With LDA, we obtain for tetragonal Ta10VMo (I4/mmm, #139) (remark: doubtful: it includes the strain energy of another functional's geometry) an alloy formation enthalpy from the P4/mmm parent compounds Ta5V and Ta5Mo of 0.399 meV/atom.